1. vacant Ge site near the boundary between GeO$_2$ and a Ge(001) substrate, Δz = 5.1 Å into Ge from interface 1, site with coordination 4 (all Ge): hybrid DFT (HSE06) (remark: one site in one model; not converged with the cell's size; this method missed its lab check) (-1/-2) charge transition level above the a-GeO$_2$ VBM 3.76 eV, E$_c$ − E(-1/-2), amorphous GeO$_2$ 1.42 eV